tetragonal WSi2, (0 0 1) facet, slab thickness = 3.9 Å by r2SCAN+SOC (remark: doubtful: it includes the strain energy of another functional's geometry) → surface energy σ 2.6 J/m²
rhombohedral Zn3CdCl8 [R-3m], neutral vacancy on the Cl sublattice (V_Cl) (next to 1 Cd and 2 Zn), 24-atom supercell, elemental reference states by DFT (LDA) (remark: doubtful: a missing or small moment may come from starting with too little spin, or none) → E_form 4.3 eV
orthorhombic BiSbS2I2 [Pmc21], isolated sheet, 2L by DFT (LDA) → VBM depth below vacuum 6.4 eV
tetragonal TiVN2 [P4/mmm], (1 1 0) facet, slab thickness = 10.3 Å by DFT-PBEsol → mean nearest-neighbour (NN) spacing 2.012 Å, distance between the top and bottom atomic planes of the slab 8.451 Å, shortest nearest-neighbor distance 1.900 Å
orthorhombic WTa [Ama2] by EAM (force field) → volume per atom 17 A^3/atom
WSSe [Cm], sheet, 1 layer by DFT (LDA) → conduction band minimum below the vacuum level 3.9 eV
monoclinic Bi2Nb2Te3Se5 [Pm] by PBE+D3(BJ) → volume per atom 28 A^3/atom
tetragonal Ti2CN [P4/mmm] by vdW-DF2 → mean density of states in a window of roughly ±0.4 eV centred on E_F 0.307 states/eV per atom
rhombohedral Hf2Zr2C3N [R-3m] by AM05 → mean density of states in a window of roughly ±0.4 eV centred on E_F 0.151 states/eV per atom
rhombohedral Au5Sn [R32], Sb-for-Sn substitution (Sb_Sn), 1-in-4 replacement by DFT-r2SCAN → unit-cell parameter a 5.129 Å, c lattice constant 14.59 Å, average of the 12 shortest interatomic distances from the doping site 2.985 Å, relative change in volume per atom 0.301 %
MgSiN2 [R3m] by PET-OMAD-S (machine-learned potential) → volume per atom 11 A^3/atom
monoclinic ZrSe3 [P21/m], neutral vacancy on the Zr sublattice (V_Zr), 32-atom simulation cell by r2SCAN+rVV10 → mean density of states in a window of roughly ±0.4 eV centred on E_F 0.304 states/eV per atom
orthorhombic AgCoGaO3 [Pmn21], (1 0 0) facet, slab thickness = 8.0 Å by r2SCAN+rVV10 → vacuum work function 5.0 eV
Cu3NbSe3S [R3m], neutral Nb vacancy, 32-atom cell, from the pure elements by DFT-PBE → E_form 5.3 eV
orthorhombic NiFe [Fmmm], neutral Ni-on-Fe antisite (Ni_Fe) (next to 6 Fe and 6 Ni), nickel-rich, 32 atoms/cell by DFT-r2SCAN (remark: doubtful: it includes the strain energy of another functional's geometry) → E_form -0.3 eV
rock-salt ScS, (1 1 0) facet, slab thickness = 10.9 Å by DFT-PBEsol → vacuum work function 3.0 eV
GaAlN2, (11-20) film, about 8 Å thick, with Y for the outermost Al by DFT (LDA) → conduction band minimum below the vacuum level 2.3 eV
In2AlP2As [P3m1], (11-20) surface, 8.2 Å film by DFT-PBEsol → surface energy σ 0.7 J/m²
2H-SnS2 [P-3m1] by PBE+D3 → volume per atom 23 A^3/atom
rhombohedral AlInO3 [R3c] by PBEsol+D3 → volume per atom 10 A^3/atom
FeMo2 [P-3m1], (11-20) surface, 6.5 Å film by DFT-PBEsol → vacuum work function 4.8 eV
B32 NaTl, (0 0 1) facet, slab thickness = 9.3 Å by PET-OMat-S (machine-learned potential) → surface energy σ 0.3 J/m²
orthorhombic VWN2 [Imm2], neutral vacancy on the W sublattice (v_W), 32-atom simulation cell by DFT-r2SCAN → mean radial shift ⟨Δr⟩ of the defect's first neighbours (negative if inward) 0.063 Å, maximum host-atom displacement 0.091 Å
orthorhombic WMo3Te8 [Imm2], neutral vacancy on the Te sublattice (V_Te) (site 4 of 4), 24-atom simulation cell by r2SCAN+rVV10 → mean radial shift ⟨Δr⟩ of the defect's first neighbours (negative if inward) -0.101 Å, maximum host-atom displacement 0.125 Å